DFT results

Q: What does ωB97M-V//r²SCAN+rVV10 give for the reaction O-H* + HfCp(NMe2)3 → O-Hf(NMe2)3* + CpH (first ligand exchange) on hydroxylated monoclinic HfO2(-111), with 2.3 terminal OH and 2.3 bridging OH per nm² (1.31 nm² cell) (remark: r2SCAN+rVV10 missed its lab check on barriers; a higher saddle may lie on the way; a lower path may exist)?
A: The activation barrier (from the adsorbed state) is 0.84 eV, the transition-state energy (relative to the separated reactants) is -0.48 eV, the reverse barrier (from the adsorbed products) is 2.86 eV and the overall barrier (largest rise from any state to a later one, desorption included) is 0.84 eV.